DFT results

Calculations on ZnB2O4 [C2/c, #15] (at a temperature of 300 K) with r2SCAN meta-GGA yield a lattice thermal conductivity (a) of 6.9 W/(m K), a lattice thermal conductivity (b) of 8.1 W/(m K) and a lattice thermal conductivity (c) of 14 W/(m K).

With r2SCAN meta-GGA, we obtain for Sr3Al4O9 (strontium aluminum oxide) [P-1, #2] (at a temperature of 600 K) a lattice thermal conductivity (a) of 1.6 W/(m K), a lattice thermal conductivity (b) of 2.0 W/(m K) and a lattice thermal conductivity (c) of 2.2 W/(m K).

With r2SCAN meta-GGA, we obtain for BaTiN2 (barium titanium nitride) [P4/nmm, #129] (at a temperature of 300 K) a lattice thermal conductivity (a) of 10 W/(m K), a lattice thermal conductivity (b) of 10 W/(m K) and a lattice thermal conductivity (c) of 7.0 W/(m K).

With r²SCAN+U, we obtain for BaCr2O4 [Pmmn] (at 300 K) a lattice thermal conductivity (a) of 18 W/(m K), a lattice thermal conductivity (b) of 7.7 W/(m K) and a lattice thermal conductivity (c) of 20 W/(m K).

With r2SCAN meta-GGA, we obtain for Li2ThP2 [P-3m1] (at 600 K) a lattice thermal conductivity (a) of 4.0 W/(m K), a lattice thermal conductivity (b) of 4.0 W/(m K) and a lattice thermal conductivity (c) of 2.4 W/(m K).

Calculations on CaAs2O6 [P6_3/mcm, #193] (at a temperature of 300 K) with r2SCAN meta-GGA yield a lattice thermal conductivity (a) of 24 W/(m K), a lattice thermal conductivity (b) of 24 W/(m K) and a lattice thermal conductivity (c) of 8.3 W/(m K).

With r²SCAN+U, we obtain for Ni2FeTaO6 (nickel iron tantalum oxide) [R3, #146] (at a temperature of 600 K) a lattice thermal conductivity of 4.0 W/(m K), an isotopically pure lattice thermal conductivity of 4.0 W/(m K), a lattice thermal conductivity in 100 nm grains of 2.9 W/(m K), a lattice thermal diffusivity of 1.1 mm²/s, an isochoric heat capacity of 3.68 MJ/(m³ K) and a heat capacity weighted anharmonic linewidth percent of frequency of 4.4.

With r²SCAN+rVV10, we obtain for Al2Se2S [I41md] (at 600 K) a lattice thermal conductivity (a) of 1.9 W/(m K), a lattice thermal conductivity (b) of 1.9 W/(m K) and a lattice thermal conductivity (c) of 1.7 W/(m K).